the bcc Mo(110) / 3.6 S atoms per nm² / bcc Mo(110) junction, listed from the bottom up, close-packed rows parallel | RPBE (remark: the same calculation in r2SCAN missed its lab check; an idealized interface) | lowest work of separation over all cuts 3.65 J/m²
Y on S's site in free-standing monolayer 2H-WS2 | dielectric-dependent range-separated hybrid r2SCAN (remark: such values missed their lab check) | donor level (+/0) above Ev 0.95 eV | donor level (+/0) below Ec 1.98 eV | (+1/0) transition level referenced to vacuum -5.48 eV | acceptor level (0/-) above Ev 2.11 eV | acceptor level (0/-) below Ec 0.82 eV | (0/-1) transition level referenced to vacuum -4.32 eV
Pd5TlAs in P4/mmm, r2SCAN structure | HSE06 hybrid DFT | ⟨vF⟩ 8.22 ×10⁵ m/s
β-Ga₂O₃, Zn incorporated on the Ga sublattice, tetrahedral Ga site, charge -1, no free-carrier scattering, 1e20 defects/cm³ | PBEsol (partly with r2SCAN force constants) + T-matrix and Boltzmann transport (remark: the same calculation in r2SCAN missed its lab check on dopants that give free carriers; the longest shear waves are probably too slow) | average mass-only phonon-defect scattering rate at 1 THz 0.00036 ns⁻¹